When rhombohedral BiInSe3 (R3m) is calculated with HSE06+D3, the magnetic moment is 0.00 μB/atom.
We ran r2SCAN on MgIn3 (I4/mmm) and found that its magnetic moment is 0.00 μB/atom.
We ran r2SCAN on tetragonal LiAlSi (P4/nmm) and found that its magnetic moment is 0.00 μB/atom.
We ran r2SCAN on RaPdO2 (Cmcm) and found that its magnetic moment is 0.00 μB/atom.
When orthorhombic RbAcZr2O6 (Pmn21) is calculated with r2SCAN, the magnetic moment is 0.00 μB/atom.
We ran r2SCAN on monoclinic NiZrSe2 (P21/m) and found that its magnetic moment is 0.00 μB/atom.
We ran r²SCAN+rVV10 on tetragonal Cs2Pb3Te3Cl2 (I4/mmm) and found that its magnetic moment is 0.00 μB/atom.
We ran r2SCAN on L12 Ni3Cu and found that its magnetic moment is 0.43 μB/atom.
When WOSCl2 (Imm2) is calculated with r²SCAN+rVV10, the magnetic moment is 0.00 μB/atom.
When cubic Ba3SiS (Pm-3m) is calculated with r2SCAN, the magnetic moment is 0.00 μB/atom.
We ran r2SCAN on WTeO5 (P21) and found that its magnetic moment is 0.00 μB/atom.
When cubic YHg3 (Pm-3m) is calculated with r2SCAN, the magnetic moment is 0.00 μB/atom.